Simulation summary

Q: What does Stillinger-Weber (force field) give for ordered ZnS0.5Se0.25Te0.25 [Pm, no. 6] (+1.6% uniaxial strain along [100])?
A: The ΔE vs. the undeformed cell is 1.936 meV/atom and the uniaxial stress (tension positive) is 1.721 GPa.

Task: estimate the PET-OMat-S (machine-learned potential) result for KAlSbH [R3m] (-1% biaxial strain in the (0001) plane).
Answer: ΔE vs. the undeformed cell 1.356 meV/atom and mean in-plane stress (negative in compression) -0.816 GPa

Q: What does r2SCAN give for In5GaP5As [P3m1, no. 156] (+1% biaxial strain in the (11-20) plane)?
A: The ΔE vs. the undeformed cell is 2.160 meV/atom and the mean in-plane stress (negative in compression) is 1.356 GPa.

Q: What does PET-OMat-S+D3(BJ) (machine-learned potential) give for MgZn3O4 [I-42m] (+1% uniaxial strain along [100])?
A: The ΔE vs. the undeformed cell is 0.256 meV/atom and the uniaxial stress (tension positive) is 0.652 GPa.